Computed values

At the vdW-DF-cx level, ordered In0.5Al0.5N [P3m1] shows an atomic volume of 13.0 Å^3/atom.
According to DFT-PBEsol, ordered KSn0.5Ge0.5Sb [P3m1] (1/1 superlattice) has an atomic volume of 33.6 Å^3/atom.
According to rev-vdW-DF2, Sn2Pb2SSe3 [Pm] (2 + 2 superlattice) has an atomic volume of 27.9 Å^3/atom.
At the optB88-vdW level, ordered SnTe0.5Se0.5 [P4/mmm] shows an atomic volume of 30.5 Å^3/atom.
According to SevenNet-0 (machine-learned potential), Li2MgAg [Pmma] (2 + 2 superlattice) has an atomic volume of 18.1 Å^3/atom.
At the DFT (r2SCAN) level, AlNaS2 [P3m1] shows an atomic volume of 23.3 Å^3/atom.
According to DFT-PBEsol, AlB2N3 [P3m1] has an atomic volume of 7.4 Å^3/atom.
According to DFT-PBEsol, ordered TiNiSi0.5Ge0.5 [R3m] (2/2 superlattice) has an atomic volume of 14.3 Å^3/atom.